compound; space group; system; theory; average phonon linewidth-to-frequency ratio at 300 K from the Boltzmann transport equation with a machine-learned interatomic potential [%]
cubic Cu3O6W; Pa-3; temperature: 300; Boltzmann equation in PET-MAD, on a structure that the potential relaxed and DFT didn't; 19.30
monoclinic Ag2In2Mo9Se11; C2/c; temperature: 300; Boltzmann equation in PET-MAD, on a structure that the potential relaxed and DFT didn't; 9.21
cubic GeK3Te4Tl; P-43n; temperature: 300; Boltzmann equation in PET-MAD, on a structure that the potential relaxed and DFT didn't; 8.11
Cs2WO3S; Pnma; temperature: 300; Boltzmann equation in PET-MAD, on a structure that the potential relaxed and DFT didn't; 23.91